Calculations on the reaction Ru(PhEt)(Et-chd) → Ru(PhEt)* + Et-chd* (Ru(PhEt)(Et-chd) = (1-ethyl-1,4-cyclohexadiene)(ethylbenzene)ruthenium) at a full inhibitor layer of butanethiol (bound by BuSH → C4H9S* + ½ H2; 6.1 per nm²), less one molecule per cell, on pristine Cu(111) (lateral cell area: 1.48 nm²) with optB88-vdW//r2SCAN+rVV10 (remark: not checked against measurements; a surface atom is drawn up, over an unknown barrier; from a constrained structure, not a true saddle; its electronic state is in doubt; the inhibitors move aside, over an unknown barrier) yield an E_TS − E(separated reactants) of 2.84 eV, a barrier height measured from the adsorbed state of 3.75 eV and an inhibitor-induced shift in transition-state energy (inhibited minus uninhibited surface, each at its best site) of 3.02 eV.
Calculations on the reaction O-[C5H10F3Si]* + Hf(NMe2)4 → O-Hf(NMe2)3* + [C5H10F3Si]NMe2 (Hf(NMe2)4 = tetrakis(dimethylamido)hafnium) at a full inhibitor layer of (dimethylamino)dimethyl(3,3,3-trifluoropropyl)silane (bound by SiMe2(C2H4CF3)(NMe2) + H* → SiC5H10F3* + C2H7N; 1.7 per nm²) on amorphous HfO2 with 6.7 OH per nm² (1.19 nm² cell) with HSE06-D3(BJ)//r2SCAN+rVV10 (remark: not checked against measurements; an unconfirmed saddle; one patch of a glass that a learned potential made; other bonds change too) yield an E_TS − E(separated reactants) of 0.50 eV and a barrier height measured from the adsorbed state of 1.34 eV.
With transition-state theory on r2SCAN+rVV10, we obtain for the reaction [C6H6N]* + HfCl4 → Cl* + [C6H6N]HfCl3* at a full inhibitor layer of aniline (bound by aniline → C6H6N* + ½ H2; 2.7 per nm²) on pristine W(110) (supercell area 1.48 nm², p_gas = 10 Pa) (remark: not checked against measurements; from a constrained structure, not a true saddle; the product can fall back, so it assumes a further step that takes 1 s; with estimated vibrations) a log10 of the net rate per site in s⁻¹ at 150 °C, for this reaction in the absence of competing ones of 0.8, a log10 of the net rate per site in s⁻¹ at 250 °C, for this reaction in the absence of competing ones of -2.1 and a log10 of the net rate per site in s⁻¹ at 350 °C, for this reaction in the absence of competing ones of -3.9.
With HSE06-D3(BJ)//r2SCAN+rVV10 with a ωB97M-V cluster correction, we obtain for the reaction Cl* + MoOCl4 → MoOCl5* (bound by one of its O in the place of that Cl) on Si(100)-(2×1):Cl with one Cl per dimer atom (lateral cell area: 1.18 nm²) (remark: r2SCAN+rVV10 missed its lab check on barriers) an E_TS − E(separated reactants) of 0.78 eV.
Calculations on the reaction C4H9S* + H2 → BuSH + H* at a full inhibitor layer of butanethiol (bound by BuSH + OH* → C4H9S* + H2O; 5.7 per nm²) on native oxide of Co metal (wurtzite CoO(0001) model, 5.7 bridging OH groups per nm²) (lateral cell area: 1.40 nm²) with rev-vdW-DF2//r2SCAN+rVV10 (remark: r2SCAN+rVV10 missed its lab check on layers' densities and losses; the reference surface relaxed to a lower form; the surface rearranged as it relaxed; this method nearly closes the oxide's gap) yield an energy of the separated products relative to the separated reactants of 1.50 eV.
Calculations on the reaction Mo(cht)(CO)3 → C10H7MoO3* + H* (by C-H scission, on the surface's metal atoms; Mo(cht)(CO)3 = tricarbonyl(cycloheptatriene)molybdenum) at a full inhibitor layer of 3-hexyne (bound by hexyne → C6H9* + ½ H2; 2.8 per nm²), less one molecule per cell, on bare TiN(100) surface (supercell area 1.78 nm², p_gas = 10 Pa) with transition-state theory on rev-vdW-DF2//r2SCAN+rVV10 (remark: not checked against measurements; from a constrained structure, not a true saddle; other bonds change too; with estimated vibrations) yield a log10 of the rate constant of the reverse reaction in s⁻¹ at 250 °C of 9.3 and a log10 of the reactive uptake coefficient at 250 °C of -12.7.
With r2SCAN+rVV10, we obtain for tricarbonyl(trimethylenemethane)ruthenium adsorbed on a full inhibitor layer of phenylphosphonic acid (bound by PhPO3H2 + OH* → PC6H6O3* + H2O; 3.4 per nm²), less one molecule per cell, on amorphous SiO2 with 4.1 OH per nm² (1.45 nm² cell) (remark: one patch of a glass that a learned potential made; the slab has a lower form) a shortest hydrogen–oxygen distance, from the molecule to an inhibitor of 2.25 Å, a precursor Ru height relative to the top of the undisturbed layer (highest heavy atom) of -0.2 Å and a sum of the Bader net atomic charges over the adsorbed molecule of 0.00 e.
With r2SCAN+rVV10, we obtain for the reaction C4H7O2* + H2 → nPrCOOH + H* at a full inhibitor layer of butanoic acid (bound by nPrCOOH → C4H7O2* + ½ H2; 6.3 per nm²) on bare Ru(0001) (1.57 nm² cell) a H–O separation at the saddle point for the bond that forms of 1.13 Å, a H-H distance at the transition state, for a bond that the reaction breaks of 1.18 Å, a shorter of the two scissile oxygen–ruthenium bond distances at the transition state of 2.12 Å, a longer of the two scissile O–Ru bond lengths in the TS geometry of 2.18 Å, a lower limit of the transition-state imaginary frequency of 901 cm-1 and a zero-point energy correction to the transition-state energy relative to the separated reactants of 0.07 eV.
Calculations on bis(ethylcyclopentadienyl)ruthenium adsorbed on a full inhibitor layer of aniline (bound by aniline → C6H6N* + H*; 2.7 per nm²) on Al2O3 (amorphous, bare surface) (lateral cell area: 1.11 nm²) with optB88-vdW//r2SCAN+rVV10 (remark: not checked against measurements; one patch of a glass that a learned potential made) yield a non-dissociative adsorption energy (negative if bound) of -1.65 eV.
Calculations on the reaction Mo(CO)6 → Mo(CO)5* + CO* on H-terminated Co(0001) with one H atom in every fcc hollow (lateral cell area: 0.84 nm²) with r2SCAN+rVV10 yield a q_Bader of the reacting Co atom at the transition state of 0.48 e, a q_Bader of the reacting Mo atom at the transition state of 1.43 e and a q_Bader of the reacting C atom at the transition state of 0.83 e.
Calculations on the reaction N-H* + Ir(MeCp)(chd) → N-Ir(chd)* + MeCpH (Ir(MeCp)(chd) = (1,3-cyclohexadiene)(methylcyclopentadienyl)iridium) on amorphous Si3N4 with 4.3 NH2 and 4.3 NH per nm² (1.16 nm² cell) with r2SCAN+rVV10 (remark: not checked against measurements; includes a surface proton's move; its edge-sharing tetrahedra may be unusually reactive; one patch of a glass that a learned potential made; the slab has a lower form) yield a reaction energy from the separated reactants to the adsorbed products of 0.21 eV, an energy of the separated products relative to the separated reactants of 0.83 eV and a reaction energy for desorption of the gaseous product of 0.61 eV.
Calculations on the reaction Hf(NMe2)4 → C8H23HfN4* + H* (by C-H scission, on the surface's metal atoms; Hf(NMe2)4 = tetrakis(dimethylamido)hafnium) at a full inhibitor layer of butanethiol (bound by BuSH → C4H9S* + ½ H2; 5.0 per nm²), less one molecule per cell, on Mo(110) with a (2×1) array of threefold-coordinated O adatoms at a coverage of 0.5 ML (supercell area 1.82 nm², p_gas = 10 Pa) with transition-state theory on rev-vdW-DF2//r2SCAN+rVV10 (remark: not checked against measurements; an unconfirmed saddle; the inhibitors move aside, over an unknown barrier; the reference layer relaxed to a lower form; with estimated vibrations) yield an Arrhenius E_a of the reaction from the adsorbed state at 250 °C of 1.68 eV, a log10 k_fwd (k_fwd in s⁻¹, adsorbed reactant) at 250 °C of -8.4 and a log10 of the reactive uptake coefficient at 250 °C of -22.7.